DFT results

[optB88-vdW//rev-vdW-DF2] MoO2(acac)2 on H-precovered Mo(321) (7.8 H per nm²), 1.67 nm² cell, acac: acetylacetonate (remark: the same calculation in rev-vdW-DF2 missed its lab check on clean surfaces; an adsorbed state may be short-lived): change in adsorption energy from the clean surface (positive if weaker) = 0.90 eV
[HSE06 hybrid DFT] anatase O2Ti (space group I41/amd), Cr_Ti defect, charge +2, spin 1, about Cs symmetry, nucleus: O with 2 Ti at 1.92 to 1.94 Å and 1 Cr at 2.06 Å, 2.06 Å from the atom with the most spin (remark: a lower, rearranged state exists; the ground state is unsure): isotropic ¹⁷O hyperfine coupling a = 0.10 MHz, axial ¹⁷O hyperfine coupling b (A∥ = a + 2b) = -3.19 MHz, quadrupole coupling eQVzz/h of ¹⁷O = 2.67 MHz, field-gradient asymmetry η = 0.29, net spin on the atom (in its Voronoi cell) = 0.022 electrons, net p spin on the atom (in its PAW sphere) = 0.016 electrons
[RPBE//rev-vdW-DF2] atomic Si adsorbed on Al/Cu-terminated θ-CuAl2(101) (remark: the same calculation in rev-vdW-DF2 missed its lab check): formation energy (against SiH4(g) and H2(g)) = 0.11 eV
[r2SCAN+rVV10] amorphous InGaZnO4 surface with 6.9 OH groups per nm², loss peak (mostly the antisymmetric C-H stretch of CH3 bonded to C) in the infrared difference spectrum (after less before, reacting groups only, field normal to the surface, 20 cm-1 line width) of the step O-SiH2(NHtBu)* + H2O → O-SiH2(OH)* + tBuNH2 (earlier: SiH2(NHtBu)2 binds at O-H and loses NHtBu as tBuNH2), simulation cell of 1.2 nm² (remark: not checked against measurements; one small patch, and a learned potential made the glass; the product may have lower forms): infrared intensity lost (per cell, as that of one line of the same height) = 27 km/mol